Simulation summary

| formula | symmetry | method | remark | hole mass (harmonic mean over directions) [m_e] |
|---|---|---|---|---|
| Mg2YNbO6 | R3 | optB86b-vdW | doubtful | 3.978 |
| orthorhombic K<sub>2</sub>InLiTeSe | I2<sub>1</sub>2<sub>1</sub>2<sub>1</sub>, no. 24 | BEEF-vdW | doubtful | 3.469 |